{"compound": "gaseous SiH(NsBu2)", "system": "name: (di-sec-butylamido)hydridosilicon", "method": "G0W0@ωB97X-D3(BJ)//ωB97X-D3(BJ)", "remark": "not checked against measurements", "binding energy of the occupied level numbered 16 from the HOMO, degenerate sets counted once [eV]": 21.0, "binding energy of the occupied level numbered 17 from the HOMO, degenerate sets counted once [eV]": 23.3, "binding energy of the occupied level numbered 18 from the HOMO, degenerate sets counted once [eV]": 24.3, "binding energy of the occupied level numbered 19 from the HOMO, degenerate sets counted once [eV]": 25.4, "binding energy of the occupied level numbered 20 from the HOMO, degenerate sets counted once [eV]": 27.9}